Computed values

| crystal | case | functional | remark | electric quadrupole interaction constant eQV_zz/h of O-17 [MHz] | ∫(ρ↑ − ρ↓) dV over the atom's Voronoi cell [electrons] |
|---|---|---|---|---|---|
| alpha-Al2O3 | pair made of a F-for-O substitution and a F-for-O substitution (F_O–F_O), charge +1, spin 1/2, about C2 symmetry, nucleus: O with 4 Al at 1.85 to 2.00 Å, 3.64 Å from the atom with the most spin | r2SCAN on HSE06 geometries | this charge is never the stable one | 2.53 | 0.012 |